First-principles data

Al3 Ir1 Ni1 Ru1 [P3m1]
functional: PBEsol
mean atomic volume: 12.8 Å³/atom

Ca2 Mg1 Sr1 [Cmmm]
functional: PBEsol
mean atomic volume: 38.4 Å³/atom

Cs2SeSO5 [P1]
functional: SevenNet-l3i5 (machine-learned potential)
mean atomic volume: 25.2 Å³/atom

Ni1 Pd2 Zn1 [Fm3̄m]
functional: PET-OMat-S (machine-learned potential)
mean atomic volume: 13.8 Å³/atom